Formula  Case  Theory  Remark  Result
clean TiN (100) facet  reaction [C8H17S]* + Ru(tmm)(CO)3 → [C8H17S]Ru(tmm)(CO)2* + CO (Ru(tmm)(CO)3 = tricarbonyl(trimethylenemethane)ruthenium) at a full inhibitor layer of 1-octanethiol (bound by OctSH → C8H17S* + ½ H2; 5.6 per nm²), 1.78 nm² cell, gas at 10 Pa  transition-state theory on r²SCAN+rVV10  not checked against measurements; a structure isn't fully relaxed; from a constrained structure, not a true saddle; the final products' energy is unknown; with estimated vibrations  log10(net TOF / s⁻¹) at 150 °C, without competing reactions -139.5; log10(net TOF / s⁻¹) at 250 °C, without competing reactions -113.3; log10(net TOF / s⁻¹) at 350 °C, without competing reactions -95.5
Mo native oxide, modeled as a-MoO3 with 4.1 OH/nm²  reaction [C4H12NSi]* + Ru(tmm)(CO)3 → [C4H12NSi]Ru(tmm)(CO)2* + CO (Ru(tmm)(CO)3 = tricarbonyl(trimethylenemethane)ruthenium) at a full inhibitor layer of bis(dimethylamino)dimethylsilane (bound by SiMe2(NMe2)2 + H* → SiC4H12N* + C2H7N; 2.0 per nm²), 1.46 nm² cell, gas at 10 Pa  transition-state theory on optB88-vdW//r²SCAN+rVV10  not checked against measurements; an unconfirmed saddle; one patch of a glass that a learned potential made; with estimated vibrations  log10(net TOF / s⁻¹) at 150 °C, without competing reactions -12.8; log10(net TOF / s⁻¹) at 250 °C, without competing reactions -10.5; log10(net TOF / s⁻¹) at 350 °C, without competing reactions -8.8
bare C54-TiSi2(001) slab  reaction Hf(NMe2)4 → Hf(NMe2)3* + NMe2* (Hf(NMe2)4 = tetrakis(dimethylamido)hafnium) at a full inhibitor layer of ethanol (bound by EtOH → C2H5O* + H*; 5.1 per nm²), less one molecule per cell,, 1.57 nm² cell, gas at 10 Pa  transition-state theory on optB88-vdW//r²SCAN+rVV10  not checked against measurements; a lower path may exist; from a constrained structure, not a true saddle; the product can fall back, so it assumes a further step that takes 1 s; the slab has a lower form; with estimated vibrations  log10(net TOF / s⁻¹) at 150 °C, without competing reactions -22.8; log10(net TOF / s⁻¹) at 250 °C, without competing reactions -22.1; log10(net TOF / s⁻¹) at 350 °C, without competing reactions -21.5
Si(100)-(2×1), with one NH2 and one H on each dimer, and every NH2 on the same side of the row  reaction [C4H9S]* + Ru(EtCp)2 → EtCp* + [C4H9S]Ru(EtCp) (Ru(EtCp)2 = bis(ethylcyclopentadienyl)ruthenium) at a full inhibitor layer of butanethiol (bound by BuSH + NH2* → C4H9S* + NH3; 3.4 per nm²), 1.18 nm² cell, gas at 10 Pa  transition-state theory on optB88-vdW//r²SCAN+rVV10  not checked against measurements; from a constrained structure, not a true saddle; the final products' energy is unknown; with estimated vibrations  log10(net TOF / s⁻¹) at 150 °C, without competing reactions -51.4; log10(net TOF / s⁻¹) at 250 °C, without competing reactions -42.3; log10(net TOF / s⁻¹) at 350 °C, without competing reactions -36.0
W(110)-(2×1)-O (0.5 ML, threefold hollow sites)  reaction [C6H5N]H* + Ru(EtCp)2 → [C6H5N]Ru(EtCp)* + EtCpH (Ru(EtCp)2 = bis(ethylcyclopentadienyl)ruthenium) at a full inhibitor layer of aniline (bound by aniline → C6H6N* + ½ H2; 3.5 per nm²), 1.70 nm² cell, gas at 10 Pa  transition-state theory on r²SCAN+rVV10  not checked against measurements; from a constrained structure, not a true saddle; the final products' energy is unknown; with estimated vibrations  log10(net TOF / s⁻¹) at 150 °C, without competing reactions -61.5; log10(net TOF / s⁻¹) at 250 °C, without competing reactions -50.0; log10(net TOF / s⁻¹) at 350 °C, without competing reactions -42.1
amorphous WO3 with 4.1 OH per nm² (a model of tungsten's native oxide), carrying the product of O-H* + Mo(cht)(CO)3 → O-Mo(CO)3(cht·H)*  reaction Mo(CO)3(cht·H)* + H2 → MoH(CO)3(cht·H)* + H* (with that H on an atom that held the fragment), 1.46 nm² cell, gas at 10 Pa  transition-state theory on optB88-vdW//r²SCAN+rVV10  not checked against measurements; a by-product's leaving isn't counted; a lower path may exist; a product has no bond to the surface, and might desorb; an unconfirmed saddle; one patch of a glass that a learned potential made; other bonds change too; the precursor's own reaction is doubtful; the product can fall back, so it assumes a further step that takes 1 s; with estimated vibrations  log10(net TOF / s⁻¹) at 150 °C, without competing reactions -14.2; log10(net TOF / s⁻¹) at 250 °C, without competing reactions -13.7; log10(net TOF / s⁻¹) at 350 °C, without competing reactions -13.4; log10(net TOF / s⁻¹) at 450 °C, without competing reactions -13.2
amorphous SiO2 with 4.1 OH per nm²  reaction Ru(tmm)(CO)3 → Ru(tmm)(CO)2* + CO (Ru(tmm)(CO)3 = tricarbonyl(trimethylenemethane)ruthenium) at a full inhibitor layer of phenol (bound by phenol + OH* → C6H5O* + H2O; 4.1 per nm²), less one molecule per cell,, 1.45 nm² cell, gas at 10 Pa  transition-state theory on r²SCAN+rVV10  not checked against measurements; a product has no bond to the surface, and might desorb; from a constrained structure, not a true saddle; one patch of a glass that a learned potential made; the constraint may raise the top; the slab has a lower form; with estimated vibrations  log10(net TOF / s⁻¹) at 150 °C, without competing reactions -27.8; log10(net TOF / s⁻¹) at 250 °C, without competing reactions -22.8; log10(net TOF / s⁻¹) at 350 °C, without competing reactions -19.4
Ge(100)-(2×1), with one H on each dimer atom  reaction MoO2Cl2 → MoO2Cl2* (in which the surface's Ge-Ge bond parts), 1.28 nm² cell, gas at 10 Pa  transition-state theory on rev-vdW-DF2//r²SCAN+rVV10  this method missed its lab check on sticking probabilities; its electronic state is in doubt; the product can fall back, so it assumes a further step that takes 1 s; with estimated vibrations  log10(net TOF / s⁻¹) at 150 °C, without competing reactions -11.7; log10(net TOF / s⁻¹) at 250 °C, without competing reactions -10.5; log10(net TOF / s⁻¹) at 350 °C, without competing reactions -10.9; log10(net TOF / s⁻¹) at 450 °C, without competing reactions -11.2